DFT results

[DFT (PBE)] Sr3Hg in Pnma: ΔEf = -0.3 eV per atom